We ran r²SCAN on monoclinic GdCu₂O₄ [C2/c] (at T = 600 K) and found that its upper cut-off frequency enclosing 50% of the integrated spectral thermal conductivity κ(ω) is 64 cm-1 and its upper cut-off frequency enclosing 90% of the integrated spectral thermal conductivity κ(ω) is 166 cm-1.